DFT results

gaseous TaCl4(StBu)⁻, doublet, anion of: (tert-butanethiolato)tetrachlorotantalum by ωB97X-D3(BJ) -> maximum Cl-Ta-S angle 113 deg